First-principles data

Within rev-vdW-DF2, gaseous Sc(C12H24N3)3 (C12H24N3 has SMILES CC(C)N=C([N-]C(C)C)N1CCCCC1) (from the crystal with space group P-1, 2 formula units per primitive cell, hypothetical packing copied from the Ce analogue) is found to have a net dipole moment of 0.12 D and an average Sc–N bond length of 2.227 Å.
Within ωB97M-V without VV10//ωB97X-D3(BJ), gaseous NbCl4(NHtBu) (name: (tert-butylamido)tetrachloroniobium) is found to have a magnitude of the dipole moment of 5.02 D.